We ran PET-OMat-S (machine-learned potential) on Al2Co3Ge (No. 65) (in the Co3Ga2Ge lattice) (remark: without LO-TO splitting) and found that its top optical phonon is 340 cm⁻¹.

When K2TlPO4 (I-42m) is calculated with DFT-r2SCAN, the energy of formation is -2.07 eV per atom.

We ran r2SCAN+D3(BJ) on O8Sc4Sn (No. 12) (remark: doubtful) and found that its hole mass (harmonic mean over directions) is 4.240 m_e.

When CrB-type scandium monosilicide (No. 63) (-1% [010] uniaxial strain) is calculated with DFT (LDA), the lowest optical phonon at the zone centre (negative if imaginary) is 193.0 cm⁻¹.

When Br3CsRb2 (No. 164) is calculated with DFT (LDA), the mean electron mass is 0.34 electron masses.

We ran GW (G0W0 from HSE06) on Ge3Si (No. 156) (-1% isotropic strain within the (0001) plane) and found that its calculated band gap is 0.90 eV.

When AsPSiZn (No. 24) is calculated with DFT-PBEsol, the lowest optical phonon at the zone centre (negative if imaginary) is 83.89 cm⁻¹.

When Hf3Si2 (No. 127) ((110) biaxial strain, ε_∥ = -3%, ε_⊥ = 0) is calculated with DFT (LDA), the density of states within about 0.2 eV of the Fermi level is 0.682 states/eV per atom.